Formula  Space group  Case  Theory  Remark  Result
Ag$_{2}$MgSe$_{4}$Ti  I$\bar{4}$  -  PBEsol  doubtful  electron band mass 0.97 m₀
AgCu$_{5}$Zn$_{4}$  P4/mmm  -  HSE06  doubtful  average DOS within approximately ±0.4 eV of the Fermi level 0.198 states/eV per atom
Al$_{2}$B$_{4}$N$_{5}$P  R3  -  HSE06+D3  -  theoretical min. direct gap 2.819 eV
Co$_{5}$CuNi (11$\bar{2}$0)  R3m  6.1-Å-thick slab  PBEsol  -  E$_{surf}$ 2.73 J/m2